| Formula | System | Method | Remark | Result |
|---|---|---|---|---|
| α-quartz SiO2(10-10) with 7.6 vicinal silanols per nm² | etch step (*O)2SiF2 + Cl2(g) → (*O)SiClF2 + *OCl (Cl2 breaking the Si-O back bond; once the site has reacted with 1 HF), 1.31 nm² cell | HSE06-D3(BJ)//r²SCAN+rVV10 with a CCSD(T) cluster correction | r2SCAN+rVV10 missed its lab check on barriers; a lower path may exist | activation energy from the adsorbed state 3.73 eV; ΔE‡ measured from the separated reactants 3.40 eV; E_a (reverse) 1.16 eV; overall E_a (max. rise from any state to a later state) 3.73 eV |
| Si0.5Ge0.5(100)(2×1) with two H per dimer (one on each atom) | etch step H2O2(g) → H2O (near the surface, with no covalent bond to it) + O (on the site's neighbour Si and a further Si), with the surface's Si-Si parted (the first reaction of H2O2 near the Ge-Si back bond of (*Ge)(*Si)(*SiH)GeH), near the site: one Si that starts bonded to Si at 2.34, Si at 2.36, Si at 2.39 and Ge at 2.40 Å, 1.22 nm² cell | r²SCAN+rVV10 | this method missed its lab check on barriers; another bond may react more easily; one random arrangement of the alloy | activation energy from the adsorbed state 0.72 eV; ΔE‡ measured from the separated reactants 0.41 eV; E_a (reverse) 5.35 eV; overall E_a (max. rise from any state to a later state) 0.72 eV |
| NH2/H-terminated AlN(10-10) (one NH2 per surface Al, one H per surface N) | reaction N-AlMeCl* + H → N-AlMe* + HCl (ligand's removal by a hydrogen atom; following N-H* + AlMe2Cl → N-AlMeCl* + CH4; the grafted Al is bonded to one N and one NH2 of the surface), simulation cell of area 0.93 nm² | rev-vdW-DF2//r²SCAN+rVV10 | not checked against measurements; a lower path may exist; no saddle was found | activation energy from the adsorbed state 0.83 eV |
| β-Si3N4(0001) with 6.0 NH2 and 6.0 NH per nm² | reaction N-H* + Al(iBu)3 → N-Al(iBu)2* + isobutane (first ligand exchange), 1.50 nm² cell | r²SCAN+rVV10 | this method missed its lab check on barriers | activation energy from the adsorbed state 1.30 eV; E(TS) − E(separated reactants) -0.52 eV; backward activation energy from the adsorbed product complex 1.36 eV; effective barrier with desorption included (largest climb from any state to a later one along the reaction path) 1.30 eV |
| hydroxylated (010) surface of β-Ga2O3 with terminal and bridging OH densities of 5.8 and 5.8 nm⁻², respectively | reaction O-H* + GaMe2Cl → O-GaMeCl* + CH4 (first ligand exchange), surface supercell of 1.37 nm² | RPBE//r²SCAN+rVV10 | r2SCAN+rVV10 missed its lab check on barriers; a lower path may exist | activation energy from the adsorbed state 1.47 eV; apparent barrier referenced to separated reactants 1.21 eV; backward barrier from the adsorbed products 1.93 eV |
| otherwise bare AlAs(110) | reaction H2(g) + CH3* → H* + CH4(g) (exchange with a surface group; the molecule's H atom bonds to the surface group's C atom, and the rest of the molecule stays on the surface) at a surface Al atom, H on an adjacent As, 1.36 nm² surface cell | rev-vdW-DF2//r²SCAN+rVV10 | not checked against measurements | activation energy from the adsorbed state 1.13 eV; apparent barrier referenced to separated reactants 1.06 eV; backward barrier from the adsorbed products 1.12 eV; overall reaction barrier, maximum energy rise from any state to a subsequent state, including product desorption 1.13 eV |
| amorphous Ta2O5 surface bearing 4.7 OH groups per nm² | reaction O-Ti(OiPr)3* + H2O → O-Ti(OH)(OiPr)2* + iPrOH (co-reactant's ligand exchange; following O-H* + Ti(OiPr)4 → O-Ti(OiPr)3* + iPrOH; the grafted Ti is bonded to two O and one OH of the surface), surface supercell of 1.27 nm² | rev-vdW-DF2//r²SCAN+rVV10 | r2SCAN+rVV10 missed its lab check on barriers; one patch of a glass that a learned potential made; the barrier may be largely the molecule's release from another site | activation energy from the adsorbed state 0.80 eV; apparent barrier referenced to separated reactants 0.19 eV; backward barrier from the adsorbed products 0.03 eV |
| a-HfOF2 | ligand transfer F* + SiHCl(CH3)2 → Cl* + SiHF(CH3)2, which hands Cl to a top Hf atom (originally bonded to 6 F), cell area 1.39 nm² | ωB97M-V//r²SCAN+rVV10 | r2SCAN+rVV10 missed its lab check on barriers; a higher saddle may lie on the way; one site of one small amorphous model; the barrier may be largely the molecule's release from another site | activation energy from the adsorbed state 1.04 eV; energy of the TS referenced to the separated reactants 0.02 eV; backward barrier from the adsorbed product state 0.87 eV |
| hydrogen-passivated Si(100)-2×1 surface with one hydrogen atom on each dimer atom | etch step (*Si)2(*SiH)SiI + HI(g) → (*Si)(*SiH)SiI2 + *SiH (HI breaking the Si-Si back bond), in-plane cell area of 1.18 nm² | rev-vdW-DF2//r²SCAN+rVV10 | r2SCAN+rVV10 missed its lab check on barriers; a lower path may exist | activation energy from the adsorbed state 1.41 eV; ΔE‡ measured from the separated reactants 1.20 eV; E_a (reverse) 0.36 eV; overall E_a (max. rise from any state to a later state) 1.41 eV |
| Ge(100)-(2×1), with one H on each dimer atom | reaction Ge-H* + SiH3(NiPr2) → Ge-SiH3* + HNiPr2 (ligand exchange on a hydrogen-ended surface), 1.28 nm² cell | HSE06-D3(BJ)//r²SCAN+rVV10 | not checked against measurements | energy barrier from a local minimum to a saddle point, largest along the path 0.52 eV; apparent barrier referenced to separated reactants -0.08 eV; activation energy of the reverse step, largest rise from a minimum to a saddle 0.55 eV |
| bare α-Al2O3(0001) | reaction AlMe2(OiPr) → AlMe(OiPr)* + Me* (dissociative adsorption), simulation cell of area 1.37 nm² | r²SCAN+rVV10 | this method missed its lab check on barriers; no saddle was found; the barrier from the intact adsorbed state is unknown | activation energy measured from the first image of the path 0.00 eV |
| a-AlOF | ligand transfer F* + B(CH3)3 → CH3* + BF(CH3)2, which hands CH3 to a top Al atom (originally bonded to 4 F and 2 O), cell area 1.39 nm² | ωB97M-V//r²SCAN+rVV10 | r2SCAN+rVV10 missed its lab check on barriers; one site of one small amorphous model; the starting site has a lower form | activation energy from the adsorbed state 1.54 eV; energy of the TS referenced to the separated reactants 1.04 eV; backward barrier from the adsorbed product state 0.19 eV |
| hydroxylated wurtzite ZnO(0001) with 5.6×10¹⁴ cm⁻² bridging OH groups | reaction O-H* + In(acac)3 → O-In(acac)2* + Hacac (first ligand exchange), surface supercell of 1.08 nm² | ωB97M-V//r²SCAN+rVV10 | r2SCAN+rVV10 missed its lab check on barriers; a higher saddle may lie on the way; crowded by its periodic images; the polar slab has an unscreened field | activation energy from the adsorbed state 1.02 eV; apparent barrier referenced to separated reactants -1.81 eV; backward barrier from the adsorbed products 0.05 eV |
| 3C-SiC(001)-2×1 with H on all other surface sites | reaction AlCl3(g) → AlCl2* + Cl* (dissociative adsorption) at the two atoms of one dimer (bare Si and bare Si), surface supercell of 1.52 nm² | r²SCAN+rVV10 | this method missed its lab check on barriers; a higher saddle may lie on the way; the saddle covers only a later part of the step | E_a from the start of the path 0.04 eV; apparent barrier referenced to separated reactants -2.77 eV |
| pristine bixbyite Y2O3(111) surface | ligand transfer O* + COF2 → O-COF* + F*, which hands F to a top Y atom (originally bonded to 5 O), cell area 1.94 nm² | RPBE//r²SCAN+rVV10 | not checked against measurements; a higher saddle may lie on the way; the saddle covers only a later part of the step | activation energy from the adsorbed state 0.56 eV; energy of the TS referenced to the separated reactants -0.60 eV |
| beta-ZrF4 (100) | ligand transfer F* + SiHCl(CH3)2 → H* + SiFCl(CH3)2, which hands H to a top Zr atom (originally bonded to 6 F), cell area 1.54 nm² | RPBE//r²SCAN+rVV10 | r2SCAN+rVV10 missed its lab check on barriers; a lower path may exist | activation energy from the adsorbed state 0.80 eV; energy of the TS referenced to the separated reactants 1.20 eV; backward barrier from the adsorbed product state 0.12 eV; overall activation energy with desorption included, taken as the largest climb from any state to a later one 1.20 eV |
| clean cobalt (0001) surface | reaction OH* → O* + H* (ligand's decomposition on a metal; following H2O → OH* + H), surface supercell of 0.84 nm² | RPBE//r²SCAN+rVV10 | not checked against measurements | activation energy barrier (E_a) 1.02 eV; energy barrier of the reverse step 1.08 eV |
| otherwise clean GaP(110) | reaction CH3* → CH2* + H* (decomposition of an adsorbed fragment; the group's H moves to a surface P atom that is three or more bonds from its site, and its C atom bonds to a surface Ga atom that is two bonds from its site) at two bonded surface atoms (Ga-CH3 and P-H), 1.25 nm² cell | RPBE//r²SCAN+rVV10 | r2SCAN+rVV10 missed its lab check on barriers | reaction barrier 2.92 eV; E_a (reverse) 0.80 eV |
| amorphous TiSi2O6 | reaction Si-O + H2O → Si-OH + H-O of one molecule with one Si-O bond, at one 1.66 Å bond picked for a low transition state, with the attacked Si bonded to 4 O, and the leaving O to 1 Si and 1 Ti at an angle of 142° to the bond | r²SCAN+rVV10 | barely checked against measurements; a learned potential made the glass; other bonds change too; probably about 0.2 eV too low, to judge by coupled cluster on molecules; the search is unsure in glasses with a metal | barrier to reaction from the molecule's energetically most favourable state beside the bond 0.39 eV |
| hydroxylated TiO2 (anatase) (001), 4.7 terminal OH/nm^2 | reaction OH* + H2O2 → OOH* + H2O (surface group's replacement), surface supercell of 1.28 nm² | r²SCAN+rVV10 | not checked against measurements; a higher saddle may lie on the way | activation energy from the adsorbed state 0.57 eV; apparent barrier referenced to separated reactants -0.32 eV; backward barrier from the adsorbed products 0.46 eV; overall reaction barrier, maximum energy rise from any state to a subsequent state, including product desorption 0.83 eV |
| La2Si2O7 (amorphous) | reaction Si-O + H2S → Si-SH + H-O of one molecule with one Si-O bond, scission of a representative 1.66 Å bond, with 4 O around the attacked silicon and 2 Si subtending 118° at the leaving oxygen | rev-vdW-DF2 on r²SCAN+rVV10 geometries | barely checked against measurements; a learned potential made the glass; other bonds change too; probably about 0.2 eV too low, to judge by coupled cluster on molecules; the search is unsure in glasses with a metal; the highest of 2 saddles; includes the molecule's move from another atom, where it may react more easily; a higher saddle may lie on the way | barrier to reaction from the molecule's energetically most favourable state beside the bond 0.85 eV |
| otherwise bare InP(110) | reaction H2(g) + Cl* → H* + HCl(g) (exchange with a surface group; the molecule's H atom bonds to the surface group's Cl atom, and the rest of the molecule stays on the surface) at a surface In atom, H on an adjacent P, 1.47 nm² surface cell | r²SCAN+rVV10 | not checked against measurements; the products lie above the transition state; the saddle covers only part of the step | E_a from the start of the path 0.52 eV; apparent barrier referenced to separated reactants 0.40 eV; overall reaction barrier, maximum energy rise from any state to a subsequent state, including product desorption 1.38 eV |
| otherwise H-covered diamond(110) | reaction H(g) + F* → HF(g) (abstraction by a radical) at a surface C atom, a neighbouring C bears H, 1.07 nm² cell | HSE06-D3(BJ)//r²SCAN+rVV10 | r2SCAN+rVV10 missed its lab check on barriers | activation energy from the adsorbed state 0.89 eV; apparent barrier referenced to separated reactants 0.87 eV; backward barrier from the adsorbed products 2.08 eV; overall reaction barrier, maximum energy rise from any state to a subsequent state, including product desorption 0.89 eV |
| NiCl2(10-14) facet | ligand transfer Cl* + BBr3 → Br* + BClBr2, which hands Br to a top Ni atom (originally bonded to 5 Cl), cell area 1.44 nm² | HSE06-D3(BJ)//r²SCAN+rVV10 | r2SCAN+rVV10 missed its lab check on barriers; a lower path may exist; the saddle may be that of another motion | activation energy from the adsorbed state 1.54 eV; energy of the TS referenced to the separated reactants 0.59 eV; reverse activation energy from an intermediate 1.42 eV; overall activation energy with desorption included, taken as the largest climb from any state to a later one 1.54 eV |
| pristine NiO(100) surface | etch step *OH + *OH → *O + H2O(g) (H2O forming from OH and a neighbouring OH; once the site has reacted with 2 HBr), cell area 1.38 nm² | r²SCAN+rVV10 | not checked against measurements; no Hubbard U; the initial surface may have a lower form | forward activation energy 1.62 eV; backward barrier from the adsorbed product state 0.35 eV |
| HfO2 (amorphous, OH coverage 6.7 nm⁻²) | reaction O-H* + Si2Cl6 → O-Si(SiCl3)Cl2* + HCl (first ligand exchange; SiCl3 = trichlorosilyl), simulation cell of area 1.19 nm² | RPBE//r²SCAN+rVV10 | r2SCAN+rVV10 missed its lab check on barriers; a lower path may exist; one patch of a glass that a learned potential made; other bonds change too; the saddle covers only part of the step | activation energy from the adsorbed state 0.19 eV; E(TS) − E(separated reactants) 0.44 eV; reverse-direction barrier height, max rise from a minimum to a saddle 0.07 eV; effective barrier with desorption included (largest climb from any state to a later one along the reaction path) 0.44 eV |